Computed values

Compound & Symmetry & System & expt. & Method & Remark & ΔH$_f$ [eV/atom] \\
\hline
Na$_3$Tl$_3$CoO$_4$ & P6$_3$mc, #186 & - & - & PBE+U & - & -0.99 \\
Hf2CN & C2/m & C2/m order & - & LDA & doubtful: it includes the strain energy of another functional's geometry & -1.64 \\
CaMgF$_4$ & P4/mmm, #123 & - & - & LDA & - & -3.88 \\
Pt$_3$Ni$_5$Ge$_3$Si$_5$ & Pm, #6 & - & - & BLYP & doubtful: it includes the strain energy of another functional's geometry & -0.21 \\
CsLiBi$_2$O$_6$ & R32, #155 & - & - & GGA-PBEsol & - & -1.06 \\
LaCeRu$_2$Sn$_2$ & P-6m2, #187 & - & - & RPBE & doubtful: it includes the strain energy of another functional's geometry & -0.36 \\
nickel ditelluride (NiTe$_2$) & P6$_3$/mmc, #194 & - & NiTe2 (P-3m1): formation enthalpy = -21 kcal/mol (298 K) & GGA-PBE & doubtful: it includes the strain energy of another functional's geometry & -0.10 \\
TiTaC$_2$ & R-3m, #166 & - & - & r²SCAN & doubtful: it includes the strain energy of another functional's geometry & -0.91 \\